First-principles data

formula  space group  system  theory  result
SrIrPdGa2  I-4m2  -  DFT-PBEsol  (ρλ)_ab 18.23 10⁻¹⁶ Ω m²; c-axis resistivity–mean free path product 12.33 10⁻¹⁶ Ω m²; Poisson's ratio νH in the Hill approximation 0.293; polycrystalline longitudinal sound velocity 4.044 km s⁻¹; shear sound speed (polycrystalline) 2.187 km s⁻¹; θD from elastic constants 272.5 K
LaSc2Ni  P4/mmm  -  DFT-r2SCAN  (ρλ)_ab 8.168 10⁻¹⁶ Ω m²; c-axis resistivity–mean free path product 19.29 10⁻¹⁶ Ω m²
Ni3Ga  I4/mmm  -  SG4  (ρλ)_ab 10.25 10⁻¹⁶ Ω m²; c-axis resistivity–mean free path product 6.107 10⁻¹⁶ Ω m²
VTaNb  P3m1  in the TiTaNb lattice  DFT-PBEsol  (ρλ)_ab 6.167 10⁻¹⁶ Ω m²; c-axis resistivity–mean free path product 5.449 10⁻¹⁶ Ω m²
Cu3Sn  I4/mmm  -  DFT-PBEsol  (ρλ)_ab 8.931 10⁻¹⁶ Ω m²
Ta2VRh  P4/mmm  -  DFT-r2SCAN  (ρλ)_ab 8.079 10⁻¹⁶ Ω m²; c-axis resistivity–mean free path product 14.57 10⁻¹⁶ Ω m²
ordered Pd2Ge0.5Si0.5  P4mm  -  DFT-PBEsol  (ρλ)_ab 29.34 10⁻¹⁶ Ω m²; c-axis resistivity–mean free path product 40.93 10⁻¹⁶ Ω m²; Poisson's ratio νH in the Hill approximation 0.371; polycrystalline longitudinal sound velocity 4.998 km s⁻¹; shear sound speed (polycrystalline) 2.262 km s⁻¹; θD from elastic constants 309.7 K
Ba2PtCu  R3m  -  DFT-r2SCAN  (ρλ)_ab 17.67 10⁻¹⁶ Ω m²; c-axis resistivity–mean free path product 21.95 10⁻¹⁶ Ω m²
ScIn2Al  P4/mmm  -  DFT-PBEsol  (ρλ)_ab 11.39 10⁻¹⁶ Ω m²; c-axis resistivity–mean free path product 13.13 10⁻¹⁶ Ω m²; Poisson's ratio νH in the Hill approximation 0.277; polycrystalline longitudinal sound velocity 4.482 km s⁻¹; shear sound speed (polycrystalline) 2.489 km s⁻¹; θD from elastic constants 302.8 K
SrGaSi  P-6m2  -  DFT-r2SCAN  (ρλ)_ab 16.82 10⁻¹⁶ Ω m²; c-axis resistivity–mean free path product 35.01 10⁻¹⁶ Ω m²
TiAs  P4/nmm  -  DFT-PBEsol  (ρλ)_ab 9.772 10⁻¹⁶ Ω m²; c-axis resistivity–mean free path product 28.98 10⁻¹⁶ Ω m²
MgZr2Cu  P4mm  -  DFT-r2SCAN  (ρλ)_ab 17.17 10⁻¹⁶ Ω m²; c-axis resistivity–mean free path product 19.47 10⁻¹⁶ Ω m²
VTa3  P4/mmm  in the VW3 lattice  DFT-PBEsol  (ρλ)_ab 3.850 10⁻¹⁶ Ω m²; c-axis resistivity–mean free path product 3.673 10⁻¹⁶ Ω m²
LaAuSb  P3m1  -  BEEF-vdW  (ρλ)_ab 24.23 10⁻¹⁶ Ω m²; c-axis resistivity–mean free path product 16.25 10⁻¹⁶ Ω m²
TiAuSi2  P4/mmm  -  DFT-r2SCAN  (ρλ)_ab 11.93 10⁻¹⁶ Ω m²; c-axis resistivity–mean free path product 10.13 10⁻¹⁶ Ω m²
CaRhZn2  R3m  in the CaAgZn2 lattice  DFT-r2SCAN  (ρλ)_ab 11.16 10⁻¹⁶ Ω m²; c-axis resistivity–mean free path product 27.11 10⁻¹⁶ Ω m²